HfO2 (Pca21), Ti on Hf's site next to a vacancy of O, charge +1, spin 1/2, on the O site with 4 Hf at a mean 2.18 Å, about C1 symmetry, nucleus: Ti with 6 O at 1.91 to 2.30 Å, part of the defect and with the most spin | r²SCAN on HSE06 geometries (remark: transition-metal guests' couplings missed their lab check; the electron may be partly the host's own; the orbital term is left out, and may be large; in a test radical the isotropic part was over 25% off the all-electron value) | axial ⁴⁷Ti hyperfine coupling b (A∥ = a + 2b) 12.3 MHz
aluminum nitride (AlN), Sc_{Al}-Ti_{Al} pair, charge 0, spin 1/2, about Cs symmetry, nucleus: Ti with 4 N at 1.96 to 2.04 Å, part of the defect and with the most spin | PBEsol on HSE06 geometries (remark: transition-metal guests' couplings missed their lab check; the orbital term is left out, and may be large) | axial ⁴⁷Ti hyperfine coupling b (A∥ = a + 2b) 11.3 MHz
gallium arsenide (GaAs), point defect Ti_{i}, charge +1, spin 3/2, about Td symmetry, nucleus: Ti with 4 Ga at 2.63 Å and 6 As at 2.85 Å, part of the defect and with the most spin | DD-PBE0 on HSE06 geometries (remark: transition-metal guests' couplings missed their lab check; the orbital term is left out, and may be large) | axial ⁴⁷Ti hyperfine coupling b (A∥ = a + 2b) 0.00 MHz
magnesium oxide (MgO), Al_{Mg}-Ti_{Mg} pair, charge +1, spin 1, about C2v symmetry, nucleus: Ti with 6 O at 2.14 to 2.17 Å, part of the defect and with the most spin | DD-PBE0 on HSE06 geometries (remark: transition-metal guests' couplings missed their lab check; the orbital term is left out, and may be large) | axial ⁴⁷Ti hyperfine coupling b (A∥ = a + 2b) -6.11 MHz
rutile TiO2 (P42/mnm), Ta on Ti's site, charge 0, spin 1/2, about C2v symmetry, nucleus: Ti with 6 O at 1.93 to 2.00 Å, 3.56 Å from the atom with the most spin, mean of 2 alike | PBEsol on HSE06 geometries (remark: hardly checked against measurements for such a metal; the defect's images may have set the spin's place; the orbital term is left out, and may be large) | axial ⁴⁷Ti hyperfine coupling b (A∥ = a + 2b) -0.36 MHz